Simulation summary

Formula, Symmetry, System, Method, Remark, Result
Ni5Al6, Immm, +2% biaxial strain in the (001) plane, DFT (LDA), -, average DOS within approximately ±0.4 eV of the Fermi level 0.401 states/eV per atom
Fe2 Pt5 Zn1, I4/mmm, ferromagnetic (110) planes stacked antiferromagnetically, DFT-PBEsol, -, net spin moment 0.00 μB per atom
Al1 As1 Cd1 Te1, R3m, at the lattice parameters of CdAlSbTe, hybrid DFT (HSE06), -, calculated lowest direct bandgap 0.452 eV
C2 Nb1 Ti1, P4/mmm, -, DFT-PBEsol, -, formation energy from the elements -0.82 eV/atom
B1 C1 Fe1 Hf1, P4/nmm, -, DFT-PBEsol, not the ground state, orbital magnetic moment μL of the most magnetic species 0.045 μ_B; Poisson's ratio (Hill) 0.281; longitudinal sound velocity vl (polycrystalline) 6.380 km/s; transverse elastic wave velocity in the polycrystal 3.520 km/s; ΘD (elastic) 536.8 K
Bi2 Ge1 Se4, R-3m, (0001)-plane biaxial strain: -1.6%, DFT-PBEsol, -, unit-cell parameter a 3.797 Å; length of lattice vector c 40.94 Å; density 7.858 g/cm3; mean nearest-neighbour distance 2.767 Å; shortest Se–neighbor distance in the first coordination shell 2.652 Å; d_max from Se to its first coordination shell 3.017 Å
CsCl-type TiIr, -, at 4 GPa, DFT (LDA), doubtful, mean Fermi velocity ⟨vF⟩ 2.948 10⁵ m/s
B2 IrAl, Pm-3m, at 4 GPa, DFT (r2SCAN), -, atomic volume 13.2 Å³ per atom
CoCu4Sn7, Cmm2, -, DFT-PBEsol, -, average DOS within approximately ±0.4 eV of the Fermi level 0.505 states/eV per atom
In1 Nb15, Pm-3m, under +3% shear between [001] and [110], DFT (r2SCAN), -, mean nearest-neighbour distance 2.807 Å; shortest In–neighbor distance in the first coordination shell 2.925 Å; d_max from In to its first coordination shell 3.314 Å
As2 P1 Sb1 Si2 Zn2, C2, -, EV93, -, calculated electronic band gap 1.16 eV
Cr1 Ni3 Pt4, I4/mmm, -3.6% axial strain in the [001] direction, DFT (LDA), -, calculated electronic band gap 0.00 eV